{"formula": "hydroxyl-terminated monoclinic HfO2(-111) with 2.3 terminal and 2.3 bridged OH per nm²", "case": "band of the antisymmetric C-H stretch of CH2 bonded to C and Ga (mixed with the antisymmetric C-H stretch of CH3 bonded to C; one mode per cell) at the reacting site after the step O-H* + GaEt3 → O-GaEt2* + C2H6, simulation cell of 1.3 nm²", "xc": "DFT (PBEsol)", "remark": "the product may have lower forms", "avg. bond length (stretching bonds) [Å]": 1.106}
{"formula": "amorphous ternary oxide containing indium and gallium in a mole ratio of 1 to 1", "case": "O atom (bonded to 2 In and 1 Ga; to 3 In and 1 Ga without the defect; 3.33 Å from the defect) at interstitial H (charge -1; as a hydroxyl; nearest metals In at 2.4 Å, Ga at 2.6 Å, In at 2.8 Å, Ga at 3.1 Å and Ga at 3.3 Å)", "xc": "DFT (r2SCAN)", "remark": "not checked against measurements; a learned potential made the glass; metals trap two of the electrons, and in HSE06 such forms are almost never as stable as charge +1; without the cell's charged background, about 0.2 eV higher per unit of positive charge; with the core hole its sign may differ", "initial-state chemical shift of the O 1s binding energy from its mean in the defect-free film [eV]": -0.22, "initial-state O 1s core-level binding energy shift relative to the same atom in the defect-free structure [eV]": -0.48}
{"formula": "gaseous GaCl2(iPr-amd)", "case": "name: dichloro(N,N'-diisopropylacetamidinato)gallium", "xc": "ωB97X-D3(BJ)", "Hirshfeld partial charge on gallium [e]": 0.46, "Hirshfeld charge per Cl atom [e]": -0.26, "stockholder (Hirshfeld) charge of the N,N'-diisopropylacetamidinato ligand [e]": 0.06}
{"formula": "a bilayer of HfSSe (S-Hf-Se from the bottom) on HfS2 in AbC AcB stacking", "case": "sites lettered from the bottom, anions in capitals, strained to a common lattice", "xc": "rev-vdW-DF2", "remark": "not checked against measurements", "out-of-plane potential difference (top minus bottom, in vacuum) [mV]": 36.4, "interlayer shear frequency ωS in the rigid-layer model [cm⁻¹]": 12.7, "interlayer breathing mode frequency in the rigid-layer approximation [cm⁻¹]": 30.2}
{"formula": "HCHO adsorbed on Ru(0001) precovered with 2.0 CH2CHCHCH2 per nm²", "case": "1.02 nm² cell", "xc": "rev-vdW-DF2", "nearest-neighbour C_ads–Ru_surf distance [Å]": 2.18, "nearest-neighbour H_ads–Ru_surf distance [Å]": 1.89, "nearest-neighbour O_ads–Ru_surf distance [Å]": 2.05, "longest C-H bond length in the adsorbate [Å]": 1.20, "adsorbate C–O bond length [Å]": 1.36}
{"formula": "3C-SiC", "sg": "F-43m", "case": "Mg on Si's site, 3C polytype, charge -1, spin 1/2, about C3v symmetry, nucleus: C with 3 Si at 1.86 Å and 1 Mg at 2.20 Å, with the most spin", "xc": "r²SCAN on HSE06 geometries", "Voronoi spin population of the atom [electrons]": 0.524}
{"formula": "otherwise H-covered diamond(001)-2×1", "case": "reaction H2O(g) → OH* + H* (dissociative adsorption) at the two atoms of one dimer (bare C and bare C), 1.01 nm² cell", "xc": "r²SCAN+rVV10", "ZPE contribution to the surface reaction barrier Ea, referenced to the adsorbed reactant [eV]": -0.05, "zero-point correction to ETS, with the separated reactants as the zero of energy [eV]": 0.00, "ZPE contribution to the adsorption energy of the precursor state before reaction [eV]": 0.05, "change in zero-point energy from the separated reactants to the product [eV]": 0.16}
{"formula": "otherwise clean GaN(10-10)", "case": "reaction H2(g) + C2H5* → H* + C2H6(g) (exchange with a surface group; the molecule's H atom bonds to the surface group's C atom, and the rest of the molecule stays on the surface) at a surface Ga atom, a neighbouring N bears H, 1.32 nm² cell", "xc": "transition-state theory on HSE06-D3(BJ)//r²SCAN+rVV10", "remark": "not checked against measurements", "log rate (base 10, s⁻¹ per free site) with the gas at 1 Torr as the initial state, at 700 °C": -2.0, "log rate (base 10, s⁻¹ per free site) with the gas at 1 Torr as the initial state, at 900 °C": -1.0, "log rate (base 10, s⁻¹ per free site) with the gas at 1 Torr as the initial state, at 1100 °C": -0.4}